First-principles data

transition-state theory on rev-vdW-DF2//r2SCAN+rVV10 gives (cyclopentadienyl)tris(dimethylamido)hafnium adsorbed on a full inhibitor layer of 3-hexyne (bound by hexyne → C6H9* + ½ H2; 2.7 per nm²) on clean copper (111) surface (1.48 nm² periodic slab, gas held at 10 Pa) (remark: not checked against measurements; the inhibitors move aside, over an unknown barrier; with estimated vibrations) a log10 of the equilibrium fractional coverage by the intact molecule, ignoring reactions (250 °C) of -9.2.
rev-vdW-DF2 predicts that the band of the symmetric N-H stretch of weakly hydrogen-bonded NH2 bonded to Al and Hf (one mode per cell) at the reacting site after the step N-H* + Hf(NMe2)4 → N-Hf(NMe2)3* + HNMe2 on (10$\bar{1}$0) surface of AlN with one NH$_{2}$ group bonded to each outermost aluminum and one hydrogen atom to each outermost nitrogen (in-plane cell area of 0.9 nm²) (remark: not checked against measurements; the product may have lower forms) has an infrared intensity (per cell, field normal to the surface) of 0.4 km/mol.
r2SCAN-D4/SMD//B3LYP-D4 gives the aqueous cleavage of the Si-N bond of SiH(OH)2-NHSiH3 (a cluster model of silicon nitride) by HF (3 further explicit waters, etchant at 1 mol/L, associative path) (remark: this method missed its lab check) a Gibbs energy of the reactant complex relative to the separated reactants (25 °C) of 17.1 kJ/mol, a Gibbs energy of the first transition state relative to the separated reactants (Si-F forms, 25 °C) of 44.6 kJ/mol, a Gibbs energy of the intermediate relative to the separated reactants (adduct, 25 °C) of -17.6 kJ/mol, a Gibbs energy of the second transition state relative to the separated reactants (Si-N breaks, 25 °C) of -10.4 kJ/mol and a Gibbs energy of the product complex relative to the separated reactants (25 °C) of -45.3 kJ/mol.
RPBE gives the C interstitial at the NiSi$_{2}$(111)/3C-SiC(111) coincidence interface with both sides Si-terminated (one solute atom per 1.13 nm², with SiC strained 2.9% and 2.9% to fit a 9:13 surface-cell match at 13.9° rotation) (remark: the same calculation in r2SCAN missed its lab check; an idealized interface, with no sites tried inside the SiC; the conductor would break within itself first) a Rice-Wang change in the work of separation per solute atom (negative if embrittling) (solute on the NiSi2 fracture surface) of 0.36 eV.
DFT (PBEsol) gives perovskite CaZrO3 ((110) film at 0% biaxial strain, space group P-1, pseudocubic axes a ≤ b) (remark: not checked against measurements) a lattice constant a of 3.986 Å, a lattice constant b of 3.995 Å, a lattice constant c of 3.991 Å, a volume per formula unit of 63.54 Å³, a mean bond angle at the anions that join octahedra of 144.9 degrees and a largest deviation of a cell angle from 90° of 1.0 degrees.
RPBE//r2SCAN+rVV10 predicts that the reaction ZnCl2(PEt3)* + PEt3(g) → ZnCl2(PEt3)2* at a top Zn atom (originally bonded to 3 O) on clean wurtzite ZnO(10$\bar{1}$0) surface (surface area of 1.34 nm² per cell) (remark: not checked against measurements; a state may be metastable) has a reaction energy of the ligand's uptake of 0.18 eV.
optB88-vdW//r2SCAN+rVV10 gives the reaction Ru(dmbd)(CO)3 → Ru(dmbd)(CO)2* + CO (Ru(dmbd)(CO)3 = tricarbonyl(2,3-dimethylbutadiene)ruthenium) at a full inhibitor layer of butanal (bound by butanal → C4H8O*; 0.9 per nm²) on amorphous Si3N4 with 4.3 NH2 and 4.3 NH per nm² (1.16 nm² cell) (remark: not checked against measurements; from a constrained structure, not a true saddle; its edge-sharing tetrahedra may be unusually reactive; one patch of a glass that a learned potential made; the constraint may raise the top; the slab has a lower form; the true top may be higher) a transition-state energy (relative to the separated reactants) of 0.91 eV, an activation barrier (from the adsorbed state) of 1.89 eV and a shift of the transition-state energy by the inhibitor (inhibited less uninhibited surface, each at its best site) of 0.15 eV.
DFT (PBEsol) gives B at the (21-31) twin boundary in hcp Ru (one solute atom per 0.93 nm²) (remark: the same calculation in r2SCAN missed its lab check) a segregation energy from an interstitial site in bulk Ru (negative if bound) (most stable site) of -2.46 eV.
DFT (r2SCAN) gives an O atom (neighbours Ga at 1.84 Å (which has 4 O), Zn at 1.92 Å (2 O), Zn at 2.08 Å (5 O), Zn at 2.18 Å (4 O); 3.16 Å from the defect) at an O vacancy holding two H (charge 0; as two H on metals; the missing O was bonded to 1 In and 2 Zn; nearest metals Zn at 2.2 Å, In at 2.2 Å, Zn at 2.4 Å, In at 2.9 Å and Zn at 3.2 Å) in amorphous In-Ga-Zn oxide (In:Ga:Zn = 2:1:3) (remark: not checked against measurements; a learned potential made the glass; with the core hole its sign may differ) an initial-state O 1s binding-energy shift (relative to its element's mean in the defect-free film) of 0.34 eV and an initial-state O 1s binding-energy shift (relative to the same atom without the defect) of 0.45 eV.
hybrid DFT (HSE06) predicts that a $\mathrm{P_{O}}$ center in InGaZnO$_{4}$ (space group #10) (Ga and Zn ordered in rows, charge +2, spin 1/2, on the O site with 2 Ga and 2 Zn at a mean 2.03 Å, about C1 symmetry, nucleus: Ga with 4 O at 1.85 to 2.18 Å and 1 P at 2.32 Å, 2.32 Å from the atom with the most spin) (remark: this charge is never the stable one) has a quadrupole coupling eQVzz/h of ⁶⁹Ga of 24.4 MHz, a field-gradient asymmetry η of 0.61, a net spin on the atom (in its Voronoi cell) of 0.025 electrons, a net s spin on the atom (in its PAW sphere) of 0.001 electrons, a net p spin on the atom (in its PAW sphere) of 0.007 electrons and a net d spin on the atom (in its PAW sphere) of 0.006 electrons.
transition-state theory on optB88-vdW//r2SCAN+rVV10 gives the reaction MoOF4 → MoOF3* + F* at a full inhibitor layer of bis(dimethylamino)dimethylsilane (bound by SiMe2(NMe2)2 + H* → SiC4H12N* + C2H7N; 1.8 per nm²) on a-Al$_{2}$O$_{3}$ with a surface OH coverage of 7.2 per nm² (1.11 nm² periodic slab, gas held at 10 Pa) (remark: not checked against measurements; from a constrained structure, not a true saddle; one patch of a glass that a learned potential made; the product can fall back, so it assumes a further step that takes 1 s; the slab has a lower form; the top may be a constrained point on the way into the layer; with estimated vibrations) a log10 of the net rate per site in s⁻¹, ignoring competing reactions (250 °C) of -1.5, a log10 of the net rate per site in s⁻¹, ignoring competing reactions (400 °C) of -4.2 and a log10 of the net rate per site in s⁻¹, ignoring competing reactions (550 °C) of -6.0.
r2SCAN+rVV10 gives Ni(CO)4 adsorbed on bare NiAl(110) (coverage 1.08 per nm², intact) (remark: partly dissociated, with a bond stretched by over 18%; at best metastable, as a reacted form is lower in r2SCAN+rVV10) a net Bader charge on the adsorbate of -0.93 e and a work function change on adsorption of 0.18 eV.